Calculated properties

| compound | symmetry | system | method | remark | result |
|---|---|---|---|---|---|
| zincite (zinc(II) oxide) | - | nearest-neighbor $\mathrm{H_{i}}$–$\mathrm{H_{i}}$ pair | DFT-HSE06 | - | association energy for $\mathrm{H_{i}}$ (q = +1) + $\mathrm{H_{i}}$ (q = +1) ⇌ ($\mathrm{H_{i}}$-$\mathrm{H_{i}}$) (q = +2) (energy released on pairing) -0.29 eV; association energy for $\mathrm{H_{i}}$ (q = +1) + $\mathrm{H_{i}}$ (q = +1) + 2 e⁻ ⇌ ($\mathrm{H_{i}}$-$\mathrm{H_{i}}$) (q = 0) (energy released on pairing) 0.05 eV |
| monoclinic CdCu$_2$GeSe$_3$S(010) surface | Cm, #8 | CuSe-terminated, with CuSe beneath, from the bulk band edges | DFT-r2SCAN | - | electron affinity (EA) 5.3 eV |
| Bi3InS6 | Cmc21 | (010) surface, ending in 2 S over S and 3 Bi | r2SCAN+rVV10 | - | filled surface-state position with respect to the VB maximum 0.22 eV; mean tensile surface stress (τ$_{11}$ + τ$_{22}$)/2 -0.7 N/m |
| monoclinic IrRhHf$_2$As$_2$ | Pm, #6 | $\mathrm{O_{As}}$, 1a (0.88, 0, 0.63) | r2SCAN with HSE06 band edges | further charges may be stable | ε(0/−) − E$_v$ 0.12 eV; E$_c$ − ε(0/−) 0.44 eV |